Calculations on RbCaCO3F (P-6m2, hexagonal) with PBEsol (remark: doubtful) yield a directional harmonic mean hole mass ⟨1/m_h*⟩⁻¹ of 1.514 m0.
With r2SCAN+D3(BJ), we obtain for a two-dimensional crystal of Hf3TiS4Se4 (Cm, monoclinic) (1-layer) a directional harmonic mean hole mass ⟨1/m_h*⟩⁻¹ of 0.198 m0.
With vdW-DF3-opt2, we obtain for Co2MoSi3 (R3m, rhombohedral) (remark: doubtful: the gap is so narrow that the bands may be inverted) a directional harmonic mean hole mass ⟨1/m_h*⟩⁻¹ of 0.924 m0.
With PBEsol, we obtain for cesium dibromoiodide (R-3m, rhombohedral) a directional harmonic mean hole mass ⟨1/m_h*⟩⁻¹ of 1.263 m0, a shear modulus (VRH average) of 5.28 GPa, a Hill Young's modulus E_H of 13.56 GPa, an elastic stiffness constant C11 of 19.34 GPa and an elastic stiffness constant C12 of 8.07 GPa.